{"compound": "Ti4ZrPb5O15", "space_group": "Cmm2, orthorhombic", "system": "(010) surface, terminated by half a layer of O over PbTiO, 2 O, PbTiO, 2 O and PbZrO, from the bulk band edges", "method": "HSE06", "ionization energy [eV]": 6.50}
{"compound": "tetragonal ScKRb2F6", "system": "(112) surface, terminated by 2 F over F, from the bulk band edges", "method": "HSE06", "ionization energy [eV]": 9.47}
{"compound": "SrCu2O3", "space_group": "Cmmm", "system": "(111) surface, ending in O over Cu, from the bulk band edges", "method": "r2SCAN", "ionization energy [eV]": 4.71}
{"compound": "Y2MgSe4", "space_group": "Fd-3m", "system": "(100) surface, ending in half a plane of Mg over Y2Se4, from the bulk band edges", "method": "r2SCAN+rVV10", "ionization energy [eV]": 5.66}
{"compound": "Pd3PtS4", "space_group": "P42/m", "system": "(100) surface, ending in half a plane of Pd over Pd and 2 S, from the bulk band edges", "method": "r2SCAN", "ionization energy [eV]": 5.41}
{"compound": "Ti3ZrCa4Si4O20", "space_group": "P-1, triclinic", "system": "(11-2) surface, terminated by 4 O over 4 O and Ca4ZrTi3Si4O4, from the bulk band edges", "method": "r2SCAN", "ionization energy [eV]": 7.39}
{"compound": "Ba2Si5N8", "space_group": "Pmn21, orthorhombic", "system": "(001) surface, terminated by Si over Ba, from the bulk band edges", "method": "HSE06", "ionization energy [eV]": 3.72}
{"compound": "Sr7CaPt2O12", "space_group": "R32", "system": "(10-11) surface, ending in Sr over O, from the bulk band edges", "method": "r2SCAN", "ionization energy [eV]": 3.90}
{"compound": "AuLaO3", "space_group": "Pbcm, orthorhombic", "system": "(100) surface, terminated by LaO2 over O, from the bulk band edges", "method": "r2SCAN", "ionization energy [eV]": 5.27}
{"compound": "W2Se3S", "space_group": "P-6m2", "system": "(0001) surface, ending in Se over W, Se, Se, W, Se and S, from the bulk band edges", "method": "HSE06", "ionization energy [eV]": 5.25}
{"compound": "Ti2YO5", "space_group": "Pmmn, orthorhombic", "system": "(021) surface, terminated by O (out of TiO) over O, Ti (out of TiO) and O, from the bulk band edges", "method": "HSE06", "ionization energy [eV]": 5.37}
{"compound": "Au2MgF8", "space_group": "C2/m, monoclinic", "system": "(001) surface, terminated by AuF4 over Mg, from the bulk band edges", "method": "HSE06", "ionization energy [eV]": 9.26}
{"compound": "AlCa3N3", "space_group": "P21/c, monoclinic", "system": "(100) surface, terminated by Ca over Ca and N, from the bulk band edges", "method": "r2SCAN", "ionization energy [eV]": 2.46}
{"compound": "C14H12CdN8S2", "space_group": "P-1, triclinic", "system": "(001) surface, terminated by H over N, from the bulk band edges", "method": "HSE06", "ionization energy [eV]": 6.43}
{"compound": "YRbO2", "space_group": "R-3m, rhombohedral", "system": "(10-14) surface, terminated by O over RbY, from the bulk band edges", "method": "r2SCAN", "ionization energy [eV]": 3.99}
{"compound": "CaGeN2", "space_group": "I-42d", "system": "(101) surface, ending in half a plane of N over Ca, from the bulk band edges", "method": "HSE06", "ionization energy [eV]": 3.95}
{"compound": "stannite CuZn2GaSe4", "space_group": "I-42m", "system": "(110) surface, ending in CuGaSe2 over Zn2Se2, from the bulk band edges", "method": "r2SCAN", "ionization energy [eV]": 5.29}
{"compound": "Ba2OTe", "space_group": "P4/nmm, tetragonal", "system": "(100) surface, terminated by Ba2OTe over Ba2OTe, from the bulk band edges", "method": "r2SCAN+rVV10", "ionization energy [eV]": 3.93}
{"compound": "Ge7Si9", "space_group": "Pm, monoclinic", "system": "(001) surface, terminated by Ge2Si2 over GeSi3, Ge3Si, GeSi3, Ge2Si2 and GeSi3, from the bulk band edges", "method": "HSE06", "ionization energy [eV]": 5.22}
{"compound": "RbSbBrF3", "space_group": "P-1", "system": "(010) surface, ending in F over Sb, from the bulk band edges", "method": "HSE06", "ionization energy [eV]": 6.56}
{"compound": "GaAgTeS", "space_group": "I212121, orthorhombic", "system": "(101) surface, terminated by Te over Ga, from the bulk band edges", "method": "HSE06", "ionization energy [eV]": 5.83}
{"compound": "C2H8Cl2CuN4", "space_group": "C2/c, monoclinic", "system": "(11-1) surface, terminated by 3 N over H2N, from the bulk band edges", "method": "HSE06", "ionization energy [eV]": 7.29}
{"compound": "BiAl2Sb", "space_group": "I-42d, tetragonal", "system": "(110) surface, terminated by BiAl2Sb over BiAl2Sb, from the bulk band edges", "method": "r2SCAN+rVV10", "ionization energy [eV]": 4.77}
{"compound": "C12H24MgO2", "space_group": "P-1, triclinic", "system": "(001) surface, terminated by H2C over 3 H, from the bulk band edges", "method": "HSE06", "ionization energy [eV]": 4.39}